Calculated properties

Crystal, Symmetry, Case, Method, Remark, Result
PbSn4S5, I4, -, MS1, doubtful: it includes the strain energy of another functional's geometry, formation energy -0.4 eV per atom
Sn3As2Se6, #147, "Ag_{Sn} (6-fold site), 1 out of 9", PBEsol, -, density of states within about 0.4 eV of the Fermi level 0.198 states/eV per atom
Cu4Zr3Sc(110) slab, #123, 11.3 Å thin film, HSE06, doubtful: it includes the strain energy of another functional's geometry, surface energy 1.6 J/m²
KClF6, #148, "Se_{Cl}, 1 out of 4", PBEsol, -, substitution energy -5.6 eV
Tl2SeI4, #139, "neutral V_{Tl}, 28-atom supercell, referenced to the pure elements", HSE06, doubtful: it includes the strain energy of another functional's geometry, formation energy 2.0 eV
Y2AuCuSi2, P-6m2, "neutral Si vacancy (next to 3 Au), 24-atom cell", sX-LDA, -, density of states within about 0.4 eV of the Fermi level 0.438 states/eV per atom
Ga4Pt2Y3, #12, -, PET-OMat-S (machine-learned potential), without LO-TO splitting, highest zone-center phonon frequency 219 cm⁻¹
Zn2Zr4S(100) slab, #12, 13.3 Å thin film, LDA, -, density of states within about 0.2 eV of the Fermi level 1.182 states/eV per atom